Simulation summary

r2SCAN meta-GGA predicts that TaNbZn$_{2}$ intermetallic (space group P4/mmm) has a nearest neighbours (Nb–Zn) of 2.81 Å and a nearest neighbours (Ta–Zn) of 2.81 Å.